Computed values

| crystal | space group | system | functional | remark | result |
|---|---|---|---|---|---|
| ReMoO6 | No. 128 | - | DFT (LDA) | - | calculated band-gap energy 0.00 eV |
| Mg2Cu4S3Te3 | P3m1 | - | PET-OMat-S (machine-learned potential) | - | formation energy from the elements -0.47 eV atom⁻¹ |
| Nb2TiWO8 | Cm | +1.5% uniaxial strain along [001] | DFT-PBEsol | - | D(E) averaged from about 0.4 eV below to about 0.4 eV above EF 0.334 states/eV per atom; uniaxial stress σ (positive in tension) 2.262 GPa |
| ZrVBi3Sb | No. 58 | - | DFT-PBE | - | a-axis length 10.03 Å; b-axis lattice constant 15.15 Å; c 4.018 Å |
| AsMn2SbO6 | No. 160 | under biaxial strain of -3% in the (0001) plane | DFT-PBEsol | - | D(E) averaged from about 0.2 eV below to about 0.2 eV above EF 0.135 states/eV per atom; electron spin polarization in an energy window around EF 100 %; largest local magnetic moment (spin contribution) 3.671 Bohr magnetons |
| ordered CdSe0.5Te0.5 | No. 115 | - | PBE+D3(BJ) | - | calculated direct band gap 0.510 eV |
| PtOTe | P3m1 | - | rev-vdW-DF2 | - | arithmetic mean of the Voigt and Reuss shear moduli 22.41 GPa; VRH Young's modulus 62.94 GPa; elastic modulus C11 196.8 GPa; elastic modulus C12 95.56 GPa; elastic modulus C13 80.31 GPa; elastic modulus C33 120.3 GPa |
| magnesium acetylide (MgC2) | No. 15 | - | DFT-r2SCAN | - | lowest zone-center optical phonon frequency (negative if imaginary) 94.02 cm⁻¹ |
| SnPb3Se3Te | Pm | - | SCAN | - | calculated band-gap energy 0.17 eV |
| Pb3ZnTe4 | R-3m | at 6 GPa | PBE+D3 | doubtful | D(E) averaged from about 0.2 eV below to about 0.2 eV above EF 0.092 states/eV per atom |
| LaSc2S4I | P4/mmm | - | PET-MAD-S 1.6 (machine-learned potential) | - | formation energy from the elements -2.08 eV atom⁻¹ |
| ordered In0.4Al0.6P0.4As0.6 | No. 160 | P = 2 GPa | DFT-r2SCAN | - | lowest zone-center optical phonon frequency (negative if imaginary) 40.80 cm⁻¹ |